Calculated properties

3C-SiC [F-43m], Ga on Si's site, 3C polytype, charge 0, spin 1/2, about C3v symmetry, nucleus: Si with 4 C at 1.87 to 1.89 Å, 4.9 Å from the atom with the most spin, mean of 3 alike / r²SCAN on HSE06 geometries (remark: the isotropic part lacks core polarization) / isotropic ²⁹Si hyperfine coupling a: 2.76 MHz / axial ²⁹Si hyperfine coupling b (A∥ = a + 2b): -1.74 MHz
diamond cubic Si [Fd-3m], In on Si's site next to interstitial Cr, charge +1, spin 2, about Cs symmetry, nucleus: Si with 3 Si at 2.34 to 2.36 Å, 1 In at 2.67 Å and 1 Cr at 2.71 Å, 2.71 Å from the atom with the most spin, mean of 2 alike / DD-PBE0 on HSE06 geometries (remark: the isotropic part lacks core polarization) / isotropic ²⁹Si hyperfine coupling a: 7.04 MHz / axial ²⁹Si hyperfine coupling b (A∥ = a + 2b): 2.57 MHz